Computed values

NiPt3Al8 (Pm-3m) by DFT (PBEsol) (remark: doubtful; without LO-TO splitting) → highest optical phonon frequency at Γ 328 cm-1
Sr2Ca2Sb2S (I4/mmm), at the lattice parameters of Sr2Ca2Bi2S by DFT-LDA (remark: without LO-TO splitting) → highest optical phonon frequency at Γ 414 cm-1
Mo4Pd (Fmmm) by DFT (PBEsol) (remark: without LO-TO splitting) → highest optical phonon frequency at Γ 265 cm-1
MgSe2 (R-3m), +3.6% (0001) biaxial strain, out-of-plane dimension fixed by PET-OMat-S (machine-learned potential) (remark: without LO-TO splitting) → highest optical phonon frequency at Γ 254 cm-1
CaAg (Cmcm) by DFT-LDA (remark: without LO-TO splitting) → highest optical phonon frequency at Γ 201 cm-1
1T-germanium diiodide, (0001)-plane biaxial strain: +0.75% by DFT-LDA (remark: without LO-TO splitting) → highest optical phonon frequency at Γ 177 cm-1
HfRh2Pt (P4/mmm) by DFT (PBEsol) (remark: without LO-TO splitting) → highest optical phonon frequency at Γ 209 cm-1
CrFe2Pd2 (I4/mmm), at 4.5 GPa by DFT (PBEsol) (remark: doubtful; without LO-TO splitting) → highest optical phonon frequency at Γ 259 cm-1
Zn5SSe4 (I4/mmm) by MACE-MPA-0 (machine-learned potential) (remark: without LO-TO splitting) → highest optical phonon frequency at Γ 241 cm-1
YBiSbInO6 (R3), at 2 GPa by DFT (PBEsol) (remark: without LO-TO splitting) → highest optical phonon frequency at Γ 622 cm-1
RuCuBi2O6 (R3) by r2SCAN meta-GGA (remark: not the ground state; doubtful: this method may have relaxed the cell to another structure than the given one; without LO-TO splitting) → highest optical phonon frequency at Γ 585 cm-1
La2LuO3 (P-3m1) by DFT (PBEsol) (remark: without LO-TO splitting) → highest optical phonon frequency at Γ 422 cm-1
Zn4SeS2Te (Cm), +3.6% uniaxial strain along [100] by Stillinger-Weber (force field) (remark: without LO-TO splitting) → highest optical phonon frequency at Γ 426 cm-1
AgRhS2 (R3m) by SevenNet-l3i5 (machine-learned potential) (remark: without LO-TO splitting) → highest optical phonon frequency at Γ 325 cm-1
B19 TiAu martensite, (100)-plane biaxial strain: -3% by PET-OMat-S (machine-learned potential) (remark: without LO-TO splitting) → highest optical phonon frequency at Γ 230 cm-1
Sn2PtSe6 (P-31m), -0.75% biaxial strain in the (0001) plane by DFT-LDA (remark: without LO-TO splitting) → highest optical phonon frequency at Γ 237 cm-1
GaAl4As3Sb2 (R3m) by PET-OMAD-S (machine-learned potential) (remark: without LO-TO splitting) → highest optical phonon frequency at Γ 354 cm-1
Ti4CuC2Sb (P-6m2) by PET-OMat-S (machine-learned potential) (remark: without LO-TO splitting) → highest optical phonon frequency at Γ 595 cm-1
TaWGeSi3 (P4mm), -1.6% biaxial strain in the (100) plane by PET-MAD-S 1.6 (machine-learned potential) (remark: without LO-TO splitting) → highest optical phonon frequency at Γ 380 cm-1
Sc5Nb2O12 (C2/m), -1.5% (100) biaxial strain, out-of-plane dimension fixed by PET-MAD-S 1.6 (machine-learned potential) (remark: without LO-TO splitting) → highest optical phonon frequency at Γ 805 cm-1
Ni2CuAl (P4/mmm) by EAM (force field) (remark: doubtful: it relaxed to a cell whose proportions differ from the given one's by over 8%; without LO-TO splitting) → highest optical phonon frequency at Γ 319 cm-1
Cd3PbSe4 (R3m), at the lattice parameters of Cd3HgSe4 by r2SCAN meta-GGA (remark: without LO-TO splitting) → highest optical phonon frequency at Γ 213 cm-1
Na2ScO6Br (R-3) by SOGGA (remark: without LO-TO splitting) → highest optical phonon frequency at Γ 743 cm-1
Hf2GeSiO8 (C2/m) by DFT (PBEsol) (remark: without LO-TO splitting) → highest optical phonon frequency at Γ 821 cm-1